First-principles data

crystal  symmetry  method  heat of formation [eV atom⁻¹]
tetragonal Sc<sub>4</sub>Os<sub>3</sub>In  P4/mmm, #123  r2SCAN  -0.47